Calculated properties

ZrCu2Zn (space group F-43m); r2SCAN meta-GGA; density of states at the Fermi level 0.34 per eV per atom